Computed values

## willemite-II trisilicon tetranitride
PBE results
total-energy difference E − E_P31c: 98.53 meV/atom